First-principles data

- Al(CH3)2Cl* → Al(CH3)2* + Cl* step on a NiAl(110) slab with Al/Ni termination and 3.0 Me-amd per nm² already adsorbed, 1.64 nm² cell, Me-amd: N,N'-dimethylacetamidinate: optB88-vdW//rev-vdW-DF2 (remark: the same calculation in rev-vdW-DF2 missed its lab check on clean surfaces' barriers) forward activation barrier from the adsorbed reactant 1.14 eV, energy of the activated complex relative to the reactant in the gas phase 0.51 eV
- CuCl (110) surface, ligand transfer Cl* + BBr3 → Br* + BClBr2, which hands Br to a top Cu atom (originally bonded to 3 Cl), 1.60 nm² cell: HSE06-D3(BJ)//r²SCAN+rVV10 (remark: r2SCAN+rVV10 missed its lab check on barriers; the whole slab distorted, so it may not be the real surface) Ea from the adsorbed state 0.74 eV, relative energy of the transition state, with the separated reactants as zero 0.03 eV, Ea,reverse relative to an intermediate 0.11 eV
- gas-phase oxidative addition Pt(acac)2 + HCl → PtH(acac)2Cl, acac: acetylacetonate: transition-state theory with Eckart tunneling on ωB97M-V//ωB97X-D3(BJ) (remark: this method missed its lab check on rates; a far lower saddle may exist; may be far slower at low pressure) log10(k∞/k_coll) at 400 °C -25.9
- CuAu-I ordered InGaAs2 (P-4m2), Sn on In's site next to interstitial H, In and Ga in alternate (001) planes (the real alloy is mostly random), charge 0: r²SCAN (remark: such values missed their lab check, which had only other elements; one k-point can split like atoms by about 0.3 eV) initial-state chemical shift of the indium 3d binding energy for one atom 3.0 Å from the centre of the defect, referenced to the perfect lattice -0.04 eV, initial-state chemical shift of the Ga 2p binding energy with respect to the defect-free host, averaged over 2 atoms located 3.1 Å from the center of the defect 0.01 eV, initial-state chemical shift of the Ga 2p binding energy with respect to the defect-free host, averaged over 2 atoms located 4.4 Å from the center of the defect -0.01 eV, initial-state chemical shift of the In 3d binding energy with respect to the defect-free host, averaged over 2 atoms located 4.4 Å from the center of the defect 0.04 eV